Q: What does PBE+D3(BJ) give for CuSbPCl (space group P3m1, no. 156)?
A: The volume per atom is 20.3 Å³/atom.

Task: estimate the SevenNet-l3i5 (machine-learned potential) result for NdNi3C (space group Pm-3m) (at 3 GPa).
Answer: volume per atom 12.6 Å³/atom